Calculated properties

* 4H-SiC, Si-site vacancy (V_Si), 4H polytype, charge -1, spin 3/2, on the hexagonal site of Si, about C3v symmetry, nucleus: Si with 4 C at 1.89 Å, 4.66 Å from the atom with the most spin, mean of 3 alike: DD-PBE0 on HSE06 geometries site spin magnetisation (Voronoi-cell integration) 0.005 electrons